PBEsol+D3 gives Ga2Al2N3P (Pm) a calculated band-gap energy of 0.00 eV.